Calculated properties

* MgThN2 (P3m1): r2SCAN+rVV10, averaged at 300 K average hole effective mass 0.74 m0